First-principles data

r²SCAN+rVV10 run on Ca4BiBr5 (C2/m) (remark: the crystal is unstable) finished: reaction energy for loss of bromine as a solid = 3.39 eV per Br atom
r²SCAN+rVV10 run on Cs2AgPdBr5 (P4/mmm) finished: reaction energy for loss of bromine as a solid = 0.73 eV per Br atom, weight loss as bromine in the first decomposition step = 25.4 %